HfSn2S4 in Pnma was studied in hybrid DFT (HSE06), where its HSE06 conduction-band complexity factor equals 2.3, its effective mass m* of electrons along the axis of smallest mass from the HSE06 hybrid functional equals 0.31 m_0, its maximum eigenvalue of the electron effective mass tensor at the HSE06 level equals 5.96 m_0, its HSE06 minimum direct CB1–CB2 splitting near the CBM equals 0.00 eV, its assured n-type complexity factor calculated with the HSE06 hybrid functional equals 2.3 and its assured m*_DOS,e (HSE06) equals 1.34 m_0.
Within hybrid DFT (HSE06), Sc3Al3C2O5 in P63/mmc is found to have a HSE06 conduction-band complexity factor of 8.5, an effective mass m* of electrons along the axis of smallest mass from the HSE06 hybrid functional of 0.34 m_0, a maximum eigenvalue of the electron effective mass tensor at the HSE06 level of 10.53 m_0, a HSE06 minimum direct CB1–CB2 splitting near the CBM of 0.00 eV, an assured n-type complexity factor calculated with the HSE06 hybrid functional of 8.5 and an assured m*_DOS,e (HSE06) of 2.08 m_0.
trigonal AlScCO in P-3m1 was studied in hybrid DFT (HSE06), where its HSE06 conduction-band complexity factor equals 6.6, its effective mass m* of electrons along the axis of smallest mass from the HSE06 hybrid functional equals 0.41 m_0, its maximum eigenvalue of the electron effective mass tensor at the HSE06 level equals 2.27 m_0, its HSE06 minimum direct CB1–CB2 splitting near the CBM equals 0.15 eV, its assured n-type complexity factor calculated with the HSE06 hybrid functional equals 6.6 and its assured m*_DOS,e (HSE06) equals 2.00 m_0.
Within hybrid DFT (HSE06), trigonal Nb2LiKSe4 in P-3m1 is found to have a HSE06 conduction-band complexity factor of 6.5, an effective mass m* of electrons along the axis of smallest mass from the HSE06 hybrid functional of 0.51 m_0, a maximum eigenvalue of the electron effective mass tensor at the HSE06 level of 1.09 m_0, a HSE06 minimum direct CB1–CB2 splitting near the CBM of 0.03 eV, an assured n-type complexity factor calculated with the HSE06 hybrid functional of 6.5 and an assured m*_DOS,e (HSE06) of 2.75 m_0.
Within hybrid DFT (HSE06), rhombohedral GaZnY2SiAsO2 in R3m is found to have a HSE06 conduction-band complexity factor of 14.3, an effective mass m* of electrons along the axis of smallest mass from the HSE06 hybrid functional of 0.25 m_0, a maximum eigenvalue of the electron effective mass tensor at the HSE06 level of 19.75 m_0, a HSE06 minimum direct CB1–CB2 splitting near the CBM of 0.63 eV, an assured n-type complexity factor calculated with the HSE06 hybrid functional of 14.3 and an assured m*_DOS,e (HSE06) of 2.21 m_0.
ThTeSe2 in Pm was studied in hybrid DFT (HSE06), where its HSE06 conduction-band complexity factor equals 17.0, its effective mass m* of electrons along the axis of smallest mass from the HSE06 hybrid functional equals 0.09 m_0, its maximum eigenvalue of the electron effective mass tensor at the HSE06 level equals 31.05 m_0, its HSE06 minimum direct CB1–CB2 splitting near the CBM equals 0.26 eV, its assured n-type complexity factor calculated with the HSE06 hybrid functional equals 13.9 and its assured m*_DOS,e (HSE06) equals 1.52 m_0.
Within hybrid DFT (HSE06), In5As3Se3 in Pmm2 is found to have a HSE06 conduction-band complexity factor of 0.9, an effective mass m* of electrons along the axis of smallest mass from the HSE06 hybrid functional of 0.09 m_0, a maximum eigenvalue of the electron effective mass tensor at the HSE06 level of 0.11 m_0, a HSE06 minimum direct CB1–CB2 splitting near the CBM of 1.49 eV, an assured n-type complexity factor calculated with the HSE06 hybrid functional of 0.9 and an assured m*_DOS,e (HSE06) of 0.09 m_0.
tetragonal BeRuSi in I4mm was studied in hybrid DFT (HSE06), where its HSE06 conduction-band complexity factor equals 3.1, its effective mass m* of electrons along the axis of smallest mass from the HSE06 hybrid functional equals 0.54 m_0, its maximum eigenvalue of the electron effective mass tensor at the HSE06 level equals 0.74 m_0, its HSE06 minimum direct CB1–CB2 splitting near the CBM equals 2.18 eV, its assured n-type complexity factor calculated with the HSE06 hybrid functional equals 3.1 and its assured m*_DOS,e (HSE06) equals 1.40 m_0.
InSI in R3m was studied in hybrid DFT (HSE06), where its HSE06 conduction-band complexity factor equals 3.1, its effective mass m* of electrons along the axis of smallest mass from the HSE06 hybrid functional equals 0.40 m_0, its maximum eigenvalue of the electron effective mass tensor at the HSE06 level equals 0.49 m_0, its HSE06 minimum direct CB1–CB2 splitting near the CBM equals 2.88 eV, its assured n-type complexity factor calculated with the HSE06 hybrid functional equals 3.1 and its assured m*_DOS,e (HSE06) equals 0.90 m_0.
Within hybrid DFT (HSE06), tetragonal ordered In0.5Al0.5S in I4/mcm is found to have a HSE06 conduction-band complexity factor of 2, an effective mass m* of electrons along the axis of smallest mass from the HSE06 hybrid functional of 0.06 m_0, a maximum eigenvalue of the electron effective mass tensor at the HSE06 level of 0.49 m_0, an assured n-type complexity factor calculated with the HSE06 hybrid functional of 2, an assured m*_DOS,e (HSE06) of 0.23 m_0 and a min[E_CB2(k) − E_CB1(k)] for k near the CBM (HSE06, up to 5 eV) of 3.25 eV.
cubic CdSrO2 in Fd-3m was studied in hybrid DFT (HSE06), where its HSE06 conduction-band complexity factor equals 1, its effective mass m* of electrons along the axis of smallest mass from the HSE06 hybrid functional equals 0.30 m_0, its maximum eigenvalue of the electron effective mass tensor at the HSE06 level equals 0.30 m_0, its HSE06 minimum direct CB1–CB2 splitting near the CBM equals 2.38 eV, its assured n-type complexity factor calculated with the HSE06 hybrid functional equals 1 and its assured m*_DOS,e (HSE06) equals 0.29 m_0.
tetragonal Ba2GeSb4S10 in P4_2/mbc was studied in hybrid DFT (HSE06), where its HSE06 conduction-band complexity factor equals 1, its effective mass m* of electrons along the axis of smallest mass from the HSE06 hybrid functional equals 0.38 m_0, its maximum eigenvalue of the electron effective mass tensor at the HSE06 level equals 0.64 m_0, its HSE06 minimum direct CB1–CB2 splitting near the CBM equals 0.33 eV, its assured n-type complexity factor calculated with the HSE06 hybrid functional equals 1 and its assured m*_DOS,e (HSE06) equals 0.43 m_0.
rhombohedral gallium(III) sulfide in R-3m was studied in hybrid DFT (HSE06), where its HSE06 conduction-band complexity factor equals 3.4, its effective mass m* of electrons along the axis of smallest mass from the HSE06 hybrid functional equals 0.24 m_0, its maximum eigenvalue of the electron effective mass tensor at the HSE06 level equals 0.31 m_0, its assured n-type complexity factor calculated with the HSE06 hybrid functional equals 3.4, its assured m*_DOS,e (HSE06) equals 0.59 m_0 and its min[E_CB2(k) − E_CB1(k)] for k near the CBM (HSE06, up to 5 eV) equals 3.03 eV.
rhombohedral Sc2CO in R-3m was studied in hybrid DFT (HSE06), where its HSE06 conduction-band complexity factor equals 4.9, its effective mass m* of electrons along the axis of smallest mass from the HSE06 hybrid functional equals 0.23 m_0, its maximum eigenvalue of the electron effective mass tensor at the HSE06 level equals 0.30 m_0, its assured n-type complexity factor calculated with the HSE06 hybrid functional equals 4.9, its assured m*_DOS,e (HSE06) equals 0.73 m_0 and its min[E_CB2(k) − E_CB1(k)] for k near the CBM (HSE06, up to 5 eV) equals 4.51 eV.
Within hybrid DFT (HSE06), ZnGaPS in P3m1 is found to have a HSE06 conduction-band complexity factor of 14.5, an effective mass m* of electrons along the axis of smallest mass from the HSE06 hybrid functional of 0.25 m_0, a maximum eigenvalue of the electron effective mass tensor at the HSE06 level of 24.74 m_0, a HSE06 minimum direct CB1–CB2 splitting near the CBM of 0.31 eV, an assured n-type complexity factor calculated with the HSE06 hybrid functional of 2.5 and an assured m*_DOS,e (HSE06) of 0.49 m_0.
Within hybrid DFT (HSE06), tetragonal Ga2ZnSiN4 in I-42m is found to have a HSE06 conduction-band complexity factor of 1, an effective mass m* of electrons along the axis of smallest mass from the HSE06 hybrid functional of 0.27 m_0, a maximum eigenvalue of the electron effective mass tensor at the HSE06 level of 0.28 m_0, a HSE06 minimum direct CB1–CB2 splitting near the CBM of 0.70 eV, an assured n-type complexity factor calculated with the HSE06 hybrid functional of 1 and an assured m*_DOS,e (HSE06) of 0.27 m_0.
trigonal AlZnAsSe in P3m1 was studied in hybrid DFT (HSE06), where its HSE06 conduction-band complexity factor equals 1, its effective mass m* of electrons along the axis of smallest mass from the HSE06 hybrid functional equals 0.14 m_0, its maximum eigenvalue of the electron effective mass tensor at the HSE06 level equals 0.18 m_0, its HSE06 minimum direct CB1–CB2 splitting near the CBM equals 0.67 eV, its assured n-type complexity factor calculated with the HSE06 hybrid functional equals 1 and its assured m*_DOS,e (HSE06) equals 0.16 m_0.
hexagonal GaGeSe in P6_3mc was studied in hybrid DFT (HSE06), where its HSE06 conduction-band complexity factor equals 0.9, its effective mass m* of electrons along the axis of smallest mass from the HSE06 hybrid functional equals 0.12 m_0, its maximum eigenvalue of the electron effective mass tensor at the HSE06 level equals 0.13 m_0, its HSE06 minimum direct CB1–CB2 splitting near the CBM equals 0.51 eV, its assured n-type complexity factor calculated with the HSE06 hybrid functional equals 0.9 and its assured m*_DOS,e (HSE06) equals 0.12 m_0.
Within hybrid DFT (HSE06), monoclinic ordered GeSe0.5S0.5 in P2_1/m is found to have a HSE06 conduction-band complexity factor of 4.9, an effective mass m* of electrons along the axis of smallest mass from the HSE06 hybrid functional of 0.09 m_0, a maximum eigenvalue of the electron effective mass tensor at the HSE06 level of 1.70 m_0, a HSE06 minimum direct CB1–CB2 splitting near the CBM of 0.58 eV, an assured n-type complexity factor calculated with the HSE06 hybrid functional of 4.8 and an assured m*_DOS,e (HSE06) of 0.70 m_0.
Within hybrid DFT (HSE06), trigonal AlGaGe2Si4Te2 in P3m1 is found to have a HSE06 conduction-band complexity factor of 6.9, an effective mass m* of electrons along the axis of smallest mass from the HSE06 hybrid functional of 0.39 m_0, a maximum eigenvalue of the electron effective mass tensor at the HSE06 level of 0.42 m_0, a HSE06 minimum direct CB1–CB2 splitting near the CBM of 0.04 eV, an assured n-type complexity factor calculated with the HSE06 hybrid functional of 6.9 and an assured m*_DOS,e (HSE06) of 1.46 m_0.
tetragonal SnBe2SiP4 in P-4m2 was studied in hybrid DFT (HSE06), where its HSE06 conduction-band complexity factor equals 1, its effective mass m* of electrons along the axis of smallest mass from the HSE06 hybrid functional equals 0.24 m_0, its maximum eigenvalue of the electron effective mass tensor at the HSE06 level equals 0.42 m_0, its HSE06 minimum direct CB1–CB2 splitting near the CBM equals 0.43 eV, its assured n-type complexity factor calculated with the HSE06 hybrid functional equals 1 and its assured m*_DOS,e (HSE06) equals 0.33 m_0.
SiP in P63/mmc was studied in hybrid DFT (HSE06), where its HSE06 conduction-band complexity factor equals 9.9, its effective mass m* of electrons along the axis of smallest mass from the HSE06 hybrid functional equals 0.26 m_0, its maximum eigenvalue of the electron effective mass tensor at the HSE06 level equals 0.94 m_0, its HSE06 minimum direct CB1–CB2 splitting near the CBM equals 0.06 eV, its assured n-type complexity factor calculated with the HSE06 hybrid functional equals 4.6 and its assured m*_DOS,e (HSE06) equals 1.06 m_0.
orthorhombic SiBAs in Imm2 was studied in hybrid DFT (HSE06), where its HSE06 conduction-band complexity factor equals 7.6, its effective mass m* of electrons along the axis of smallest mass from the HSE06 hybrid functional equals 0.29 m_0, its maximum eigenvalue of the electron effective mass tensor at the HSE06 level equals 0.32 m_0, its HSE06 minimum direct CB1–CB2 splitting near the CBM equals 0.11 eV, its assured n-type complexity factor calculated with the HSE06 hybrid functional equals 2.9 and its assured m*_DOS,e (HSE06) equals 0.59 m_0.
β-As2Te3 in R-3m was studied in hybrid DFT (HSE06), where its HSE06 conduction-band complexity factor equals 6.8, its effective mass m* of electrons along the axis of smallest mass from the HSE06 hybrid functional equals 0.08 m_0, its maximum eigenvalue of the electron effective mass tensor at the HSE06 level equals 0.28 m_0, its HSE06 minimum direct CB1–CB2 splitting near the CBM equals 0.39 eV, its assured n-type complexity factor calculated with the HSE06 hybrid functional equals 1.6 and its assured m*_DOS,e (HSE06) equals 0.20 m_0.
Within hybrid DFT (HSE06), hexagonal MoTeSe in P6_3mc is found to have a HSE06 conduction-band complexity factor of 4.8, an effective mass m* of electrons along the axis of smallest mass from the HSE06 hybrid functional of 0.52 m_0, a maximum eigenvalue of the electron effective mass tensor at the HSE06 level of 0.54 m_0, a HSE06 minimum direct CB1–CB2 splitting near the CBM of 0.49 eV, an assured n-type complexity factor calculated with the HSE06 hybrid functional of 4.8 and an assured m*_DOS,e (HSE06) of 1.52 m_0.
Ag2CdGeTe2Se2 in C2 was studied in hybrid DFT (HSE06), where its HSE06 conduction-band complexity factor equals 0.9, its effective mass m* of electrons along the axis of smallest mass from the HSE06 hybrid functional equals 0.10 m_0, its maximum eigenvalue of the electron effective mass tensor at the HSE06 level equals 0.12 m_0, its HSE06 minimum direct CB1–CB2 splitting near the CBM equals 1.71 eV, its assured n-type complexity factor calculated with the HSE06 hybrid functional equals 0.9 and its assured m*_DOS,e (HSE06) equals 0.10 m_0.
rhombohedral InScS2 in R-3m was studied in hybrid DFT (HSE06), where its HSE06 conduction-band complexity factor equals 3.2, its effective mass m* of electrons along the axis of smallest mass from the HSE06 hybrid functional equals 0.65 m_0, its maximum eigenvalue of the electron effective mass tensor at the HSE06 level equals 0.71 m_0, its HSE06 minimum direct CB1–CB2 splitting near the CBM equals 0.55 eV, its assured n-type complexity factor calculated with the HSE06 hybrid functional equals 3.2 and its assured m*_DOS,e (HSE06) equals 1.50 m_0.
Within hybrid DFT (HSE06), orthorhombic AlMnSi in Fdd2 (remark: without spin-orbit coupling) is found to have a HSE06 conduction-band complexity factor of 3.5, an effective mass m* of electrons along the axis of smallest mass from the HSE06 hybrid functional of 0.21 m_0, a maximum eigenvalue of the electron effective mass tensor at the HSE06 level of 1.47 m_0, a HSE06 minimum direct CB1–CB2 splitting near the CBM of 0.79 eV, an assured n-type complexity factor calculated with the HSE06 hybrid functional of 3.5 and an assured m*_DOS,e (HSE06) of 1.05 m_0.
Sr3Pd2O5 in Immm was studied in hybrid DFT (HSE06), where its HSE06 conduction-band complexity factor equals 3.9, its effective mass m* of electrons along the axis of smallest mass from the HSE06 hybrid functional equals 0.19 m_0, its maximum eigenvalue of the electron effective mass tensor at the HSE06 level equals 8.42 m_0, its HSE06 minimum direct CB1–CB2 splitting near the CBM equals 0.65 eV, its assured n-type complexity factor calculated with the HSE06 hybrid functional equals 3.9 and its assured m*_DOS,e (HSE06) equals 1.20 m_0.
Within hybrid DFT (HSE06), triclinic HgI2Cl in P1 is found to have a HSE06 conduction-band complexity factor of 1.5, an effective mass m* of electrons along the axis of smallest mass from the HSE06 hybrid functional of 0.54 m_0, a maximum eigenvalue of the electron effective mass tensor at the HSE06 level of 5.39 m_0, a HSE06 minimum direct CB1–CB2 splitting near the CBM of 0.59 eV, an assured n-type complexity factor calculated with the HSE06 hybrid functional of 1.4 and an assured m*_DOS,e (HSE06) of 1.35 m_0.
Within hybrid DFT (HSE06), trigonal Nb2NaRbSe4 in P-3m1 is found to have a HSE06 conduction-band complexity factor of 9.1, an effective mass m* of electrons along the axis of smallest mass from the HSE06 hybrid functional of 0.50 m_0, a maximum eigenvalue of the electron effective mass tensor at the HSE06 level of 1.37 m_0, a HSE06 minimum direct CB1–CB2 splitting near the CBM of 0.03 eV, an assured n-type complexity factor calculated with the HSE06 hybrid functional of 9.1 and an assured m*_DOS,e (HSE06) of 3.79 m_0.
hexagonal magnesium selenide in P6_3/mmc was studied in hybrid DFT (HSE06), where its HSE06 conduction-band complexity factor equals 3.6, its effective mass m* of electrons along the axis of smallest mass from the HSE06 hybrid functional equals 0.34 m_0, its maximum eigenvalue of the electron effective mass tensor at the HSE06 level equals 0.76 m_0, its HSE06 minimum direct CB1–CB2 splitting near the CBM equals 0.11 eV, its assured n-type complexity factor calculated with the HSE06 hybrid functional equals 3.6 and its assured m*_DOS,e (HSE06) equals 0.99 m_0.